compound & space group & case & method & remark & γ_surf [J/m²] \\
\hline
Pb3Sn & P-4m2, #115 & (2 1 1) facet & r2SCAN+rVV10 & - & 0.4 \\
Nb3AlN & Cmcm, #63 & (1 1 0) facet & r2SCAN meta-GGA & - & 2.5 \\
Sc4AgZn3 & R-3m, #166 & (02-21) facet & r2SCAN meta-GGA & - & 1.5 \\
KBiO2 & C2/c & (11-1) surface & r2SCAN+rVV10 & - & 0.4 \\
MgRu2O6 & P42/mnm & (110) surface & r2SCAN meta-GGA & - & 1.1 \\
Ti4WC5 & I4/m, #87 & (3 1 0) facet & r2SCAN meta-GGA & - & 1.6 \\
Ti2MoB2 & P4/mbm, #127 & (2 1 1) facet & r2SCAN meta-GGA & - & 3.0 \\
Y3Cu5 & Cmcm, #63 & (0 2 1) facet & r2SCAN meta-GGA & - & 1.3 \\
Zr2Nb2Rh & I4/mmm & (105) surface & r2SCAN meta-GGA & - & 2.0 \\
In2SeS & P3m1, #156 & (11-20) facet & r2SCAN+rVV10 & perhaps lowered by a distortion & 0.4 \\
chalcopyrite MgSnP2 & - & (1 0 2) facet & r2SCAN+rVV10 & - & 0.9 \\
Ni5Si2 & P4/mmm, #123 & (1 0 1) facet, spin-unpolarized & r2SCAN meta-GGA & - & 2.1 \\
Ti5O & C2/c & (110) surface & r2SCAN meta-GGA & - & 2.3 \\
Sr3Ta4O12F2 & R-3m, #166 & (12-32) facet & r2SCAN meta-GGA & perhaps lowered by a distortion & 1.2 \\
PbSn & F-43m, #216 & (2 1 1) facet & r2SCAN+rVV10 & - & 0.6 \\
MgNb4O10 & P1, #1 & (1 -1 1) facet & r2SCAN meta-GGA & may be polar & 1.2 \\